{"compound": "HgCoS₂", "space_group": "R3̄m", "method": "mBEEF", "formation energy [eV per atom]": -0.3}
{"compound": "C₂₆H₈Br₂F₁₄N₂O₄", "space_group": "P1̄", "method": "r2SCAN+D3(BJ)", "formation energy [eV per atom]": -0.7}
{"compound": "C₁₈H₁₀S₂", "space_group": "P2₁/c", "method": "PET-OMAD-S+D3(BJ) (machine-learned potential)", "formation energy [eV per atom]": 0.0}
{"compound": "Mo₄Al₂CN", "space_group": "P3̄1m", "method": "PBEsol", "formation energy [eV per atom]": -0.3}
{"compound": "Mg₃V₂O₈", "space_group": "R3̄m", "method": "HSE06", "formation energy [eV per atom]": -2.6}
{"compound": "BeAu₂F₄", "space_group": "I4̄2m", "method": "r2SCAN+D3(BJ)", "remark": "doubtful: it includes the strain energy of another functional's geometry", "formation energy [eV per atom]": -1.6}
{"compound": "Hg4S2SeTe", "space_group": "P3m1", "method": "PBEsol", "formation energy [eV per atom]": -0.1}
{"compound": "Cd₃Hg₂Se₂Te₃", "space_group": "Cm", "method": "revTPSS", "remark": "doubtful: it includes the strain energy of another functional's geometry", "formation energy [eV per atom]": -0.3}